Computed values

Compound, Case, Functional, Remark, Result
"shorted FeCAP made of (001)-oriented Pca21 Hf0.5Zr0.5O2 and (111)-oriented, titanium-terminated TiN electrodes", "8 cation planes thick, ordered alloy, rock-salt TiN strained to fit the film, abrupt single-domain model, polarization counted from cubic fluorite, with Hf in place of all the outermost cations at its top interface, polarized toward the top interface, at the interface that the polarization points toward", r²SCAN+rVV10, not checked against measurements, "number of contacts from film O to electrode Ti, normalized by interface area 10.1 per nm²; length of the shortest contact between oxygen in the film and titanium in the electrode 1.96 Å; mean interfacial bond length between film O and electrode Ti 2.05 Å; number of contacts from film Hf to electrode Ti, normalized by interface area 30.3 per nm²; length of the shortest contact between hafnium in the film and titanium in the electrode 2.82 Å; mean interfacial bond length between film Hf and electrode Ti 3.39 Å"
a shorted capacitor of polar (Pca21) HfO2 (001) between Ti-ended TiN(111) electrodes, "8 cation planes thick, rock-salt TiN strained to fit the film, abrupt single-domain model, polarization counted from cubic fluorite, with 1/2 O added for each outermost cation at its top interface, polarized away from the top interface, at the interface that the polarization points away from", r²SCAN+rVV10, not checked against measurements, "number of contacts from film O to electrode Ti, normalized by interface area 34.4 per nm²; length of the shortest contact between oxygen in the film and titanium in the electrode 2.07 Å; mean interfacial bond length between film O and electrode Ti 2.17 Å; number of contacts from film Hf to electrode Ti, normalized by interface area 24.2 per nm²; length of the shortest contact between hafnium in the film and titanium in the electrode 3.01 Å; mean interfacial bond length between film Hf and electrode Ti 3.44 Å"
"shorted FeCAP made of (001)-oriented Pca21 ZrO2 and (0001)-oriented, titanium-terminated TiB2 electrodes", "8 cation planes thick, AlB2-type TiB2 strained to fit the film, abrupt single-domain model, polarization counted from cubic fluorite, at the interface that the polarization points toward", r²SCAN+rVV10, not checked against measurements; the film became distorted at an interface; the film reconstructed here, "number of contacts from film O to electrode Ti, normalized by interface area 22.5 per nm²; length of the shortest contact between oxygen in the film and titanium in the electrode 2.09 Å; mean interfacial bond length between film O and electrode Ti 2.19 Å; number of contacts from film Zr to electrode Ti, normalized by interface area 23.8 per nm²; length of the shortest contact between zirconium in the film and titanium in the electrode 2.86 Å; mean interfacial bond length between film Zr and electrode Ti 3.28 Å"